Calculated properties

With r2SCAN on HSE06 geometries, we obtain for W on Hf's site next to a vacancy of O in HfZrO4 (space group Pc) (polar orthorhombic phase, Hf and Zr in alternate (001) planes, charge +1, spin 1/2, on the O site with 2 Hf and 2 Zr at a mean 2.19 Å, about C1 symmetry, nucleus: W with 6 O at 1.94 to 2.16 Å, part of the defect and with the most spin) (remark: transition-metal guests' couplings missed their lab check; the orbital term is left out, and may be large; the isotropic part lacks core polarization; in a test radical the isotropic part was over 25% off the all-electron value) an axial hyperfine parameter b for ¹⁸³W (with A∥ = a + 2b) of -27.2 MHz.